First-principles data

Q: What does DFT-HSE06 give for interstitial Al in BN (F-43m) (charge +1) (remark: from a small supercell, whose images affect the defect strongly)?
A: The smallest eigenvalue of the on-site force-constant matrix of Al is 33.8 eV/Å², the on-site force constant of Al along the intermediate principal axis is 36.8 eV/Å² and the on-site force constant of Al along the stiffest direction is 39.4 eV/Å².